LDA predicts that UAuCu4 in F-43m, No. 216 (ε_[001] = +2.4%, uniaxial) (remark: not the ground state) has a net magnetic moment μ of 0.21 μ_B/atom.
LDA predicts that MnIr2Ge in Fm-3m, No. 225 has a net magnetic moment μ of 1.22 μ_B/atom.
r2SCAN predicts that HfVO4 in P-42_1m, No. 113 (same cell size and shape as HfNbO4) has a net magnetic moment μ of 0.17 μ_B/atom.
B3PW91 gives SrCu3Ge4O12 in Im-3, No. 204 a net magnetic moment μ of 0.15 μ_B/atom.
r2SCAN gives VFe3 in I4/mmm, No. 139 (remark: doubtful) a net magnetic moment μ of 1.47 μ_B/atom.
PBEsol gives Mn3P in I-4 a net magnetic moment μ of 0.21 μ_B/atom.
rVV10 predicts that FeSnPb2O6 in R3, No. 146 has a net magnetic moment μ of 0.20 μ_B/atom.
BEEF-vdW predicts that Mn4GaGe3 in R3 has a net magnetic moment μ of 0.92 μ_B/atom.